DFT results

| Crystal | Symmetry | System | Functional | Ionization potential [eV] |
|---|---|---|---|---|
| Ag2Se | Cmcm | (100) surface, 9.2 Å film | DFT (PBEsol) | 5.51 |
| ordered Sn$_{0.5}$Ge$_{0.5}$S | P2$_1$/m | isolated sheet, layer count 1 | HSE06@PBE | 5.07 |
| trirutile MgTa$_2$O$_6$ | - | (001) surface, film 4.6 angstroms in thickness | DFT (PBEsol) | 7.43 |
| InAlPSb | R3m | (11-20) surface, 8.4 Å film | DFT (PBEsol) | 4.97 |